DFT results

A surface Al atom (bonded to 3 N and F; 1.8 Å below the adsorbate-free surface's top heavy atom) beside intact adsorbed pyridine on F/AlN(0001) at θ = 0.75 F per surface Al (surface concentration Γ = 1.00 nm⁻²) was studied in r2SCAN ΔSCF on r2SCAN+rVV10 geometries (remark: its lab check passed, but had no case like this; the slab has an unscreened polarization field; a bond of the surface opens), where its ΔBE_final(Al 2p3/2) vs. substrate peak equals 0.29 eV.